Calculated properties

β-Ga₂O₃, W at the Ga position (W_{Ga}), charge +1, spin 1, on the Ga site with 6 O at a mean 2.00 Å, about C1 symmetry, nucleus: Ga with 4 O at 1.83 to 1.85 Å, 3.38 Å from the atom with the most spin / hybrid DFT (HSE06) (remark: the isotropic part lacks core polarization) / ⁶⁹Ga principal hyperfine coupling constant (smallest in magnitude) 34.8 MHz / intermediate-magnitude principal value of the ⁶⁹Ga hyperfine tensor 35.0 MHz / principal value of A(⁶⁹Ga) with the greatest magnitude 39.2 MHz
zinc-blende GaP, P-on-Ga antisite defect (P_{Ga}), charge -1, spin 1/2, about C3v symmetry, nucleus: Ga with 4 P at 2.35 to 2.37 Å, 3.99 Å from the atom with the most spin, mean of 6 alike / hybrid DFT (HSE06) (remark: the isotropic part lacks core polarization) / ⁶⁹Ga principal hyperfine coupling constant (smallest in magnitude) -11.8 MHz / intermediate-magnitude principal value of the ⁶⁹Ga hyperfine tensor -14.2 MHz / principal value of A(⁶⁹Ga) with the greatest magnitude -16.2 MHz